{"compound": "SiH adlayer on the Si/Ti-terminated C54-TiSi2(131) surface (a < b < c)", "system": "A = 1.11 nm²", "method": "optB88-vdW//rev-vdW-DF2", "remark": "not checked against measurements", "mean formation energy per adsorbate (0.9 per nm², against SiH4(g) and H2(g)) [eV]": -0.89, "mean formation energy per adsorbate (2.7 per nm², against SiH4(g) and H2(g)) [eV]": -0.81, "mean formation energy per adsorbate (5.4 per nm², against SiH4(g) and H2(g)) [eV]": -0.60, "mean formation energy per adsorbate (8.1 per nm², against SiH4(g) and H2(g)) [eV]": -0.50, "mean formation energy per adsorbate (13.6 per nm², against SiH4(g) and H2(g)) [eV]": -0.20, "mean formation energy per adsorbate (16.3 per nm², against SiH4(g) and H2(g)) [eV]": 0.05}
{"compound": "pair of neutral Be and Pd atoms in vacuum", "system": "state: lowest found, energy reference: free atoms", "method": "scalar-relativistic PBE0", "remark": "not checked against measurements", "interaction energy (0.4 Å apart) [eV]": 741.3, "interaction energy (0.45 Å apart) [eV]": 533.9, "interaction energy (0.5 Å apart) [eV]": 394.6, "interaction energy (0.6 Å apart) [eV]": 228.5, "interaction energy (0.7 Å apart) [eV]": 137.0, "interaction energy (0.8 Å apart) [eV]": 82.55}
{"compound": "CsCl-type PdAl", "system": "relaxed using the r2SCAN functional", "method": "HSE06 + Boltzmann transport with a constant relaxation time", "remark": "the same calculation in r2SCAN missed its lab check on Hall coefficients for a constant mean free path", "ordinary weak-field Hall coefficient at 295 K (negative if electron-like) [×10⁻¹⁰ m³/C]": 0.448}
{"compound": "wz-Al0.67Sc0.33N with a cation-site Ga concentration of 8.33%", "system": "ε = +2% (biaxial), (0001) film, Al28Sc16Ga4N48 SQS supercell, collective wurtzite-to-wurtzite inversion via the layered-hexagonal geometry", "method": "HSE06 on r²SCAN+rVV10 geometries", "remark": "not checked against measurements", "switching barrier [meV per formula unit]": 130.9}
{"compound": "gaseous CH2BrI", "system": "name: bromoiodomethane", "method": "r²SCAN-D4//ωB97X-D3(BJ)", "remark": "not checked against measurements", "adiabatic ionization energy (the cation is rearranged) [eV]": 9.32, "adiabatic electron affinity (the anion is in loosely held pieces) [eV]": 1.33, "anion vertical detachment energy (the anion is in loosely held pieces) [eV]": 3.12}
{"compound": "gas-phase ion-pair formation e⁻ + TiCl3(OPh) → TiCl2(OPh)⁺ + Cl⁻ + e⁻", "method": "ωB97M-V//ωB97X-D3(BJ)", "remark": "not checked against measurements; a ground state's spin is unsure", "thermochemical threshold energy at 0 K [eV]": 8.46}
{"compound": "polycrystalline C11b MoSi2 interconnect line with a 2 nm nonconducting liner", "system": "trench AR 2, 295 K, non-specular walls, grains one line-width long", "method": "r²SCAN + a Boltzmann-Landauer line model", "remark": "not checked against measurements; some of the line model's inputs missed their lab checks; the grain boundaries' resistance may depend on the cell; the grain boundaries' resistance may not be converged", "resistance per length (10 nm wide trench) [Ω/μm]": 54600, "resistance per length (15 nm wide trench) [Ω/μm]": 10700, "resistance per length (20 nm wide trench) [Ω/μm]": 3830, "resistance per length (50 nm wide trench) [Ω/μm]": 203}
{"compound": "amorphous InGaZnO4 quenched at 3 K/ps", "system": "O atom (bonded to 2 Ga and 1 Zn; 2.33 Å from the defect) at an O vacancy holding one H (charge +1; as H on metal; the missing O was bonded to 2 Ga and 1 Zn; nearest metals Ga at 1.8 Å, Ga at 2.0 Å, Zn at 2.7 Å, Zn at 2.9 Å and Zn at 3.2 Å)", "method": "HSE06 on r²SCAN geometries", "remark": "such values missed their lab check; a learned potential made the glass; the sign means little, as η is near 1", "quadrupole coupling C_Q of ¹⁷O [MHz]": 5.66}
{"compound": "reaction Al(CH3CH(CH2)CH3)(N(CH3)2)* → Al(N(CH3)2)* + CH3CH(CH2)CH3* on Al-terminated Al3Ta(110)", "method": "rev-vdW-DF2", "remark": "this method puts whole depositions too far uphill", "reaction energy (each species adsorbed separately) [eV]": 0.83}
{"compound": "α-cristobalite SiO2(101) slab with a surface F density of 4.9 atoms/nm²", "system": "Al atom (bonded to 2 C and Cl, and to F of the surface) of intact adsorbed AlMe2Cl, adsorption density 0.61 nm⁻²", "method": "PBEsol ΔSCF on r²SCAN+rVV10 geometries", "remark": "its lab check passed, but had no case like this; its calibration, in a metal, may not carry over", "core-level Al 2p3/2 binding energy (from the vacuum level of the adsorbate-free surface, calibrated to one measured line) [eV]": 79.53}
{"compound": "Cu", "space_group": "Fm-3m", "system": "adsorbed O* on the (111) facet, O at the A-type step, bound to 2 step-edge and 2 step-foot Cu atoms, unreconstructed vicinal (557) surface, terrace width 12.4 Å, one O per 7.6 Å of step length", "method": "RPBE on rescaled PBEsol geometries", "remark": "not checked against measurements", "energy relative to its best terrace site [eV]": -0.07}
{"compound": "amorphous InGaZnO_x (In/Ga/Zn molar ratio 1/1/2)", "system": "Zn atom (bonded to 4 O at 1.95 to 2.05 Å) (the higher in coupling of 2 such), melt-quench model no. 1, without defects", "method": "LAK on r²SCAN geometries", "remark": "such values missed their lab check; a learned potential made the glass", "quadrupole coupling C_Q of ⁶⁷Zn [MHz]": 15.9}
{"compound": "oxygen vacancy (V_O) close to the interface between amorphous HfO2 and amorphous InGa3Zn2O8", "system": "a-HfO2 side, 3.0 Å from interface 2, site with 3 Hf nearest neighbors", "method": "HSE06", "remark": "one site in one model", "net spin moment (charge state +2) [μB]": 0.00, "shortest distance across the vacancy, Hf-Hf (charge state +2) [Å]": 3.86}
{"compound": "non-crystalline HfO2 with 6.7 surface OH groups per square nanometer", "system": "reaction [C4H4N]* + Hf(NMe2)4 → NMe2* + [C4H4N]Hf(NMe2)3 (Hf(NMe2)4 = tetrakis(dimethylamido)hafnium) at a full inhibitor layer of pyrrole (bound by pyrrole + OH* → C4H4N* + H2O; 3.3 per nm²), less one molecule per cell,, 1.19 nm² surface unit cell, gas-phase pressure of 10 Pa", "method": "transition-state theory on ωB97M-V//r²SCAN+rVV10", "remark": "not checked against measurements; from a constrained structure, not a true saddle; one patch of a glass that a learned potential made; the products lie above the transition state; with estimated vibrations", "log10 of the net rate per site in s⁻¹, ignoring competing reactions (150 °C)": -1.8, "log10 of the net rate per site in s⁻¹, ignoring competing reactions (250 °C)": -2.7, "log10 of the net rate per site in s⁻¹, ignoring competing reactions (350 °C)": -3.5}
{"compound": "an extra Ru atom in amorphous ZrO2", "system": "charge +1, mean over cells' lowest sites", "method": "r2SCAN", "remark": "this method missed its lab check; a learned potential made the glass", "distance from Ru to its nearest atom [Å]": 2.06}
{"compound": "process SiH(SH)(g) + e⁻ → Si(SH)(g) + H⁺(g) + 2e⁻", "method": "CCSD(T)//ωB97X-D3(BJ)", "remark": "not checked against measurements", "thermochemical threshold energy at 0 K [eV]": 16.78}
{"compound": "transition state of the gas-phase reaction Hf(MeCp)2(CH3)2 + cyclo[NHSiH2NHSiH2] → Hf(cyclo[NSiH2NHSiH2])(MeCp)(CH3)2 + MeCpH", "system": "singlet path; second reactant: a molecular model of a silazane ring of two Si; surface modeled: silicon nitride; MeCpH: 1-methylcyclopentadiene", "method": "ωB97X-D3(BJ)", "magnitude of the imaginary frequency [cm-1]": 1268, "total Hirshfeld charge on the first reactant's atoms [e]": 0.07}
{"compound": "gas-phase reaction Al(CH3CH(CH3)O)(CH3)2 → AlH(CH3)2 + CH3C(CH3)O", "method": "PBE0-D3(BJ)", "remark": "the same calculation in ωB97M-V missed its lab check on main-group barriers; the saddle lies below the separated products", "activation enthalpy at 298 K (one step) [kJ/mol]": 130.2, "activation entropy at 298 K and 1 bar (one step) [J/(mol K)]": -12}
{"compound": "adsorbate-free Rh (111) facet", "system": "B atom (bonded to 3 H, and to 3 Rh of the surface) of intact adsorbed BH3, adsorption density 1.01 nm⁻²", "method": "r²SCAN+rVV10", "bond length B-H [Å]": 1.33, "bond length B-Rh (to the surface) [Å]": 2.09, "height above the adsorbate-free surface's top heavy atom [Å]": 1.4}
{"compound": "Al_Si substitution in the TiN(001)/amorphous SiO2/TiN(001) sandwich containing 1.7 extra O per nm²", "system": "at interface 1, 2.1 Å away from the last atomic plane of the electrode, bonded to 1×N and 3×O, 8.6×10¹³ cm⁻²", "method": "PBEsol", "remark": "one site in one model; not checked against measurements", "formation energy at the electrode's Fermi level (against fcc Al and Si) [eV]": -1.10}
{"compound": "h-BN", "system": "point defect Li_i", "method": "HSE06", "distance from the Li atom to its nearest neighbour, N (charge +1) [Å]": 2.22, "distance from the Li atom to its nearest neighbour, B (charge 0) [Å]": 2.09}
{"compound": "the reaction Ir(acac)3* + O* → Ir(acac)2* + CH3C(O)2CHC(CH3)O* on Ir(111) precovered with 5.0 O per nm²", "system": "1.61 nm² cell, acac: acetylacetonate", "method": "harmonic transition-state theory on RPBE//rev-vdW-DF2", "remark": "the barrier may be too low, as DFT didn't follow the whole path; the path may rise further; only an estimate, as no saddle converged; may be too fast, as any rise to the separated fragments isn't counted", "log10 of the forward rate constant in s⁻¹ (200 °C, per site at unit coverages)": -15.5, "log10 of the forward rate constant in s⁻¹ (300 °C, per site at unit coverages)": -10.5, "log10 of the forward rate constant in s⁻¹ (400 °C, per site at unit coverages)": -7.0}
{"compound": "Pd substituting for one Si atom at a depth of 0.3 Å in Ni/Si-terminated NiSi(111)", "system": "c > a > b cell setting, Pd does not stay on the site when relaxed", "method": "BEEF-vdW on rescaled rev-vdW-DF2 geometries", "remark": "the same calculation in rev-vdW-DF2 missed its lab check on pure metals", "substitution energy (Pd taken from solid Pd, Si returned to solid Si) [eV]": 0.39, "segregation energy (from the like site 4.9 Å deep, negative if this site is favored) [eV]": -0.80}
{"compound": "C DB with three Si nearest neighbours near the interface of SiO2/4H-SiC, polar faces", "system": "0.8 Å into the 4H-SiC from interface 2, the C face, (000-1), of 4H-SiC against SiO2, total charge 0, reaction: C• + NH3 → C-NH2 + H", "method": "HSE06", "remark": "one path at one site in one model; not checked against measurements", "energy of the initial state relative to the neutral dangling bond alone and NH3 in the gas [eV]": -0.53, "energy of the transition state relative to the neutral dangling bond alone and NH3 in the gas [eV]": 2.90, "energy of the final state relative to the neutral dangling bond alone and NH3 in the gas [eV]": 1.80}